DFT results

When a neutral francium vacancy defect (Vac(Fr)) in AsBr6Fr2Na [Fm-3m, No. 225] (calculated in a cell of 40 atoms) is calculated with r2SCAN meta-GGA, the net spin moment of the cell is 1 μB and the largest spin moment on one atom is 0.034 μB. We ran r²SCAN+rVV10 on a substitutional palladium impurity at the gold site (Pd(Au)) (site 3 of 3) in Au3Ni [I4/mmm, No. 139] (doped with 16.7% palladium) and found that its density of states within about 0.4 eV of the Fermi level is 1.232 states/eV per atom. We ran HSE06 hybrid DFT on a substitutional copper impurity at the germanium site (Cu(Ge)) (next to 1 Al, 3 Mg and 3 Y) in AlGe2MgY [P3m1, No. 156] (sublattice concentration 1/12) and found that its density of states within about 0.4 eV of the Fermi level is 0.207 states/eV per atom. When a neutral gallium vacancy defect (Vac(Ga)) in GaIr3Y2 [R-3m, No. 166] (vs. pure elements, 24 atoms/cell) is calculated with r²SCAN-L (remark: doubtful: it includes the strain energy of another functional's geometry), the formation energy is 2.66 eV. We ran MS2 on Ga2Al2S2Te3Se [P1] (remark: doubtful: it includes the strain energy of another functional's geometry) and found that its energy of mixing from GaAlSSe2 and GaAlSTe2 in the Cc structure is 9.889 meV/atom. We ran HSE06 hybrid DFT on the AlAs3Ga3P(11-20) surface [P3m1, No. 156] (9.9 Å slab) and found that its mean distance to the nearest neighbour is 2.399 Å, its distance between the film's outermost nuclei is 8.430 Å and its shortest distance between two atoms is 2.296 Å. We ran optB86b-vdW on a substitutional hafnium impurity at the titanium site (Hf(Ti)) (14-fold site) in AlFe4GaTi2 [Pmma, No. 51] (doped with 12.5% hafnium) and found that its density of states within about 0.4 eV of the Fermi level is 1.002 states/eV per atom, its spin polarisation near the Fermi level is -34.44 %, its net spin moment of the cell is 5.298 μB and its largest spin moment on one atom is 0.868 μB. When a substitutional aluminum impurity at the zinc site (Al(Zn)) in Ba3Sn2Zn2 [C2/m, No. 12] (sublattice concentration 1/8) is calculated with r²SCAN+SOC, the density of states within about 0.4 eV of the Fermi level is 0.576 states/eV per atom.